compound & system & functional & remark & infrared intensity (per cell, field normal to the surface) [km/mol] \\
\hline
bare Si(001) slab with the (2×1) reconstruction & band of the umbrella of SnH3 bonded to Si (one mode per cell) at the reacting site after the step SnH4(g) → SnH3* + H* (at the two atoms of one dimer (bare Si and bare Si)), simulation cell of 2.4 nm² & DFT-PBEsol & not checked against measurements; the product may have lower forms & 98 \\